First-principles data

With r2SCAN-D4//ωB97X-D3(BJ), we obtain for the gas-phase dissociative electron attachment e⁻ + AlCl(SMe) → Al(SMe) + Cl⁻ (remark: not checked against measurements) a thermochemical threshold energy at 0 K of 0.09 eV. With r2SCAN-D4//ωB97X-D3(BJ), we obtain for Cl⁻ formation from gaseous GaCl(OH) by electron-induced ion-pair dissociation, leaving Ga(OH)⁺ (remark: not checked against measurements) a thermochemical threshold energy at 0 K of 8.29 eV. With ωB97M-V//ωB97X-D3(BJ), we obtain for the gas-phase dissociative ionization e⁻ + SnMeCl3 → SnCl3⁺ + CH3 + 2 e⁻ (remark: not checked against measurements) a thermochemical threshold energy at 0 K of 11.59 eV. With r2SCAN-D4//ωB97X-D3(BJ), we obtain for the gas-phase ion-pair formation e⁻ + AgO → Ag⁺ + O⁻ + e⁻ (remark: not checked against measurements) a thermochemical threshold energy at 0 K of 8.49 eV. Calculations on the gas-phase dissociative ionization e⁻ + nBuNH2 → CH3CH2CH2CHNH2⁺ + H + 2 e⁻ (parent molecule: butylamine) with r2SCAN-D4//ωB97X-D3(BJ) yield a thermochemical threshold energy at 0 K of 9.25 eV. Calculations on the ZrCl3⁺ + GeH3⁻ channel in the electron-impact ion-pair dissociation of gas-phase Zr(GeH3)Cl3 with r2SCAN-D4//ωB97X-D3(BJ) (remark: not checked against measurements) yield a thermochemical threshold energy at 0 K of 8.47 eV. Calculations on H⁺ fragment ion production via e⁻ + OsH2 → OsH + H⁺ + 2e⁻ in the gas phase with r2SCAN-D4//ωB97X-D3(BJ) (remark: not checked against measurements) yield a thermochemical threshold energy at 0 K of 16.63 eV. Calculations on the gas-phase dissociative ionization e⁻ + InF3(PMe3) → InF2(PMe3)⁺ + F + 2 e⁻ with B2GP-PLYP-D3(BJ)//ωB97X-D3(BJ) (remark: not checked against measurements) yield a thermochemical threshold energy at 0 K of 11.39 eV. Calculations on the gas-phase dissociative electron attachment e⁻ + YMeCl2 → YMeCl⁻ + Cl with B2GP-PLYP-D3(BJ)//ωB97X-D3(BJ) (remark: not checked against measurements) yield a thermochemical threshold energy at 0 K of 4.12 eV. Calculations on the gas-phase electron-impact dissociative ionization Pd(O2CH)2 + e⁻ → O2CH⁺ (rearranged) + Pd(O2CH) + 2e⁻ with r2SCAN-D4//ωB97X-D3(BJ) (remark: not checked against measurements) yield a thermochemical threshold energy at 0 K of 11.27 eV. With r2SCAN-D4//ωB97X-D3(BJ), we obtain for Cl⁻ formation from gaseous TiCl3(NC4H8) by electron-induced ion-pair dissociation, leaving TiCl2(NC4H8)⁺ (ligand: pyrrolidino) (remark: not checked against measurements) a thermochemical threshold energy at 0 K of 8.02 eV. Calculations on the reaction HfH3(SH)(g) + e⁻ → HfH2(SH)⁻(g, rearranged) + H(g) with B2GP-PLYP-D3(BJ)//ωB97X-D3(BJ) (remark: not checked against measurements) yield a thermochemical threshold energy at 0 K of -0.14 eV. With PBE0-D3(BJ)//ωB97X-D3(BJ), we obtain for O⁻ formation from gaseous NiOBr by electron-induced ion-pair dissociation, leaving NiBr⁺ (remark: not checked against measurements; a ground state's spin is unsure) a thermochemical threshold energy at 0 K of 10.86 eV. With B2GP-PLYP-D3(BJ)//ωB97X-D3(BJ), we obtain for the dissociation of an isolated AuF2 molecule into AuF and F⁻ upon capture of a free electron (remark: not checked against measurements; includes a large, rough spin-orbit shift; an electronic state is unsure) a thermochemical threshold energy at 0 K of -0.44 eV. With B2GP-PLYP-D3(BJ)//ωB97X-D3(BJ), we obtain for the dissociation of an isolated H2O2 molecule into HO2 and H⁻ upon capture of a free electron (parent molecule: hydrogen peroxide) (remark: not checked against measurements) a thermochemical threshold energy at 0 K of 3.04 eV. With r2SCAN-D4//ωB97X-D3(BJ), we obtain for the gas-phase dissociative ionization e⁻ + HfCl2(NH2)2 → HfCl(NH2)2 + Cl⁺ + 2 e⁻ (remark: not checked against measurements) a thermochemical threshold energy at 0 K of 18.38 eV. Calculations on the gas-phase dissociative ionization e⁻ + MnMe(CO) → Mn(CO) + CH3⁺ + 2 e⁻ with ωB97M-V//ωB97X-D3(BJ) (remark: not checked against measurements; a structure keeps a stray imaginary mode; a ligand is only loosely held, with no true bond) yield a thermochemical threshold energy at 0 K of 11.66 eV. Calculations on the gas-phase dissociative ionization e⁻ + Hf(NMe2)3(NEtMe) → Hf(NMe2)3⁺ + NEtMe + 2 e⁻ with ωB97M-V//ωB97X-D3(BJ) (remark: not checked against measurements) yield a thermochemical threshold energy at 0 K of 9.40 eV. With ωB97M-V//ωB97X-D3(BJ), we obtain for the gas-phase dissociative electron attachment e⁻ + MoOCl(OEt) → MoCl(OEt) + O⁻ (remark: not checked against measurements) a thermochemical threshold energy at 0 K of 5.15 eV. With PBE0-D3(BJ)//ωB97X-D3(BJ), we obtain for the gas-phase dissociative ionization e⁻ + IrCp(PH3) → Ir(PH3) + Cp⁺ + 2 e⁻ (remark: not checked against measurements) a thermochemical threshold energy at 0 K of 11.51 eV. With CCSD(T)//ωB97X-D3(BJ), we obtain for the gas-phase dissociative electron attachment e⁻ + ZnCl(OMe) → Zn(OMe) + Cl⁻ (remark: not checked against measurements) a thermochemical threshold energy at 0 K of 1.01 eV. With r2SCAN-D4//ωB97X-D3(BJ), we obtain for the YCl2⁻ + I dissociation channel of electron attachment to an isolated YCl2I molecule (remark: not checked against measurements) a thermochemical threshold energy at 0 K of 2.69 eV. With ωB97M-V//ωB97X-D3(BJ), we obtain for the gas-phase dissociative electron attachment e⁻ + SiEtF → SiEt + F⁻ (remark: not checked against measurements) a thermochemical threshold energy at 0 K of 3.04 eV. With CCSD(T)//ωB97X-D3(BJ), we obtain for the gas-phase dissociative electron attachment e⁻ + GaMe(OMe) → GaMe + OCH3⁻ (remark: not checked against measurements) a thermochemical threshold energy at 0 K of 0.80 eV. With PBE0-D3(BJ)//ωB97X-D3(BJ), we obtain for the gas-phase ion-pair formation e⁻ + RhOBr2 → RhOBr⁺ + Br⁻ + e⁻ (remark: not checked against measurements; a ground state's spin is unsure) a thermochemical threshold energy at 0 K of 8.84 eV. Calculations on O⁺ fragment ion production via e⁻ + BiOF → BiF + O⁺ + 2e⁻ in the gas phase with r2SCAN-D4//ωB97X-D3(BJ) (remark: not checked against measurements) yield a thermochemical threshold energy at 0 K of 17.36 eV. With r2SCAN-D4//ωB97X-D3(BJ), we obtain for the gas-phase dissociative electron attachment e⁻ + HfCl3(acac) → HfCl2(acac)⁻ + Cl (acac: acetylacetonato) (remark: not checked against measurements; a ground state's spin is unsure) a thermochemical threshold energy at 0 K of 3.41 eV. Calculations on the gas-phase dissociative electron attachment e⁻ + SiMe3(CF3) → SiMe3⁻ + CF3 with PBE0-D3(BJ)//ωB97X-D3(BJ) (remark: not checked against measurements) yield a thermochemical threshold energy at 0 K of 3.05 eV. Calculations on the gas-phase dissociative electron attachment e⁻ + InMe3(thf) → InMe2(thf) + CH3⁻ (thf: tetrahydrofuran) with PBE0-D3(BJ)//ωB97X-D3(BJ) (remark: not checked against measurements) yield a thermochemical threshold energy at 0 K of 2.80 eV. With B2GP-PLYP-D3(BJ)//ωB97X-D3(BJ), we obtain for the gas-phase dissociative electron attachment e⁻ + MoCp(allyl) → Mo(allyl)⁻ + Cp (remark: not checked against measurements; a ground state's spin is unsure) a thermochemical threshold energy at 0 K of 3.83 eV. With r2SCAN-D4//ωB97X-D3(BJ), we obtain for the reaction WO2(OH)(g) + e⁻ → WO2(g) + OH⁺(g) + 2e⁻ (remark: not checked against measurements) a thermochemical threshold energy at 0 K of 18.34 eV. With CCSD(T)//ωB97X-D3(BJ), we obtain for the CH2⁺ + OH⁻ channel in the electron-impact ion-pair dissociation of gas-phase CH2OH (parent molecule: hydroxymethyl radical) (remark: not checked against measurements) a thermochemical threshold energy at 0 K of 13.05 eV.